Simulation summary

r2SCAN+rVV10 gives C$_{9}$H$_{5}$NO$_{3}$ (Pbcn, orthorhombic) a hole effective mass along [100] of 9.5 m_0 and a hole effective mass along the c axis of 17 m_0.